Simulation summary

Formula & Symmetry & Theory & Remark & Formation energy per atom [eV atom⁻¹] \\
\hline
CdHg₂ZnTe₄ & I4̄ & hybrid DFT (HSE06) & - & -0.43 \\
Sc₄Ir₂Zn & R3̄m & PET-OMat-S (machine-learned potential) & - & -0.75 \\
Mg₃Y₂O₆ & R3m & MACE-MPA-0 (machine-learned potential) & - & -3.04 \\
CaSc₂Pt₃ & P4/mmm & hybrid DFT (HSE06) & doubtful: it includes the strain energy of another functional's geometry & -1.26 \\
Ca₂MoO₄ & I4/mmm & RPA@r2SCAN & - & -2.62 \\
ordered W₀.₅Mo₀.₅Pt & P4/mmm & SevenNet-l3i5 (machine-learned potential) & - & -0.25 \\
Ag₂Se₃ & R3̄m & RPA@r2SCAN & - & 0.12 \\
CdAl₂C & P6₃/mmc & DFT (PBEsol) & - & 0.05 \\
C₁₀H₃₄N₄Rb₂O₂₂P₄ & P1̄ & r2SCAN+D3(BJ) & - & -1.00 \\
Ag5Cu4Ge2Sb & P3m1 & PET-OMat-S (machine-learned potential) & - & 0.12 \\
Ba₂IrCuZn₄ & Amm2 & SOGGA & doubtful: it includes the strain energy of another functional's geometry & -0.15 \\
Hf₄B₃C & Pm3̄m & DFT (r2SCAN) & - & -0.62 \\
Bi₃CuSiSe₇ & P6₃ & N12 & doubtful: it includes the strain energy of another functional's geometry & -0.32 \\
ordered Sr₀.₅Ca₀.₅F₂ & Cmcm & DFT (PBEsol) & - & -3.81 \\
RhRu₄Ni₃ & P2/m & hybrid DFT (HSE06) & - & 0.26 \\
CoNi₃GeSi₃ & R3 & hybrid DFT (HSE06) & - & -0.33 \\